First-principles data

Compound, Space group, Case, Method, Remark, Result
Nb10CuRh, C2/m, -, DFT (PBEsol), doubtful: the cell and its end members may not have kept one structure, formation energy referenced to the Cmmm phases of Nb5Rh and Nb5Cu 3.008 meV/atom
Cd4HgO5, C2/m, "(100) surface, 14.4 Å film", DFT-LDA, -, N(E) within ~0.2 eV of E_F 0.131 states/eV per atom